Calculated properties

With one-shot HSE06 on r2SCAN+rVV10 orbitals and geometries, we obtain for a free-standing (-101) film of 8 cation layers cut from monoclinic (P21/c) ZrO2 (with 3 H2O taken up on each face per 35 Å² cell) (remark: not checked against measurements; sensitive to the arrangement of H; the k-mesh can miss a band edge) an ionisation energy I (mean of top and bottom faces) of 7.19 eV, a mean electron affinity of the two faces of 1.68 eV and a calculated E_gap (counting any surface states) of 5.5 eV.

With one-shot HSE06 on r2SCAN+rVV10 orbitals and geometries, we obtain for a free-standing (-101) film of 8 cation layers cut from monoclinic (P21/c) Hf0.5Zr0.5O2 (Hf and Zr in alternate planes, with 3 × (O replaced by NH) on each face per 35 Å² cell) (remark: this method missed its lab check; sensitive to the arrangement of H; the k-mesh can miss a band edge) an IE from the bulk valence band edge (two-face mean) of 6.20 eV.

Calculations on a substrate-free HfO2 film with a thickness of 6 cation layers, cut parallel to the (001) plane of the polar Pca21 crystal (polar axis c, with 1 × (O²⁻ added on the positive face and O²⁻ taken off on the negative face) per 26 Å² cell, faces named by its polarization as cut) with r2SCAN+rVV10 (remark: not checked against measurements; the film left that phase as it relaxed, and what it became depends on the search; the k-mesh can miss a band edge) yield an IP of the P+ surface of 7.43 eV, an ionisation potential at the negatively polarised face of 7.43 eV, an E_vac − E_CBM at the positive polar face of 3.20 eV, an electron affinity of the negative polar surface of 3.20 eV and a calculated E_gap (counting any surface states) of 4.2 eV.